First-principles data

Task: estimate the ωB97M-V with measured sublimation enthalpies result for the reaction Ru(dmpd)2(g) + 8 O3(g) → Ru(s) + 10 CO2(g) + 4 CO(g) + 11 H2(g) (dmpd: 2,4-dimethylpentadienyl) (remark: this method missed its lab check).
Answer: enthalpy of reaction at 298 K -60.96 eV

Task: estimate the ωB97M-V with measured sublimation enthalpies result for the reaction WO2Cl2(g) + 3/8 (CH3)2NNH2(g) → W(s) + 3/4 CO2(g) + 3/8 N2(g) + 2 HCl(g) + 1/2 H2O(g) (remark: this method missed its lab check).
Answer: enthalpy of reaction at 298 K 0.28 eV